ωB97X-D3(BJ) predicts that the exit-channel complex of the gas-phase TaHI₄ + AlH₃ → TaH₂I₃ + AlH₂I ligand exchange (S = 0) has a I-Al Mayer bond order (additional bond between the two reactants) of 0.69 and a total Hirshfeld charge on the first reactant's atoms of 0.04 e.